Calculated properties

the study of adsorption in HSE06 (starting from r²SCAN+rVV10's structures) gives the (110) surface of LuSbSe3 (space group C2/c) (slab: large) an adsorption energy of CO by HSE06 of -0.41 eV. the study of adsorption in HSE06 (starting from r²SCAN's structures) gives Ag1 Cu1 S4 Si1 Zn1(110) (space group I-4) (slab: large) an adsorption energy of CO by HSE06 of -0.63 eV. the study of adsorption in HSE06 (starting from r²SCAN+rVV10's structures) gives ottemannite ditin trisulfide(001) (space group Pnma) an adsorption energy of CO by HSE06 of 0.01 eV. the study of adsorption in HSE06 (starting from r²SCAN's structures) gives Ba5 In4 O12 Sr1(010) (space group Cmmm) (slab: large) an adsorption energy of CO by HSE06 of -0.63 eV.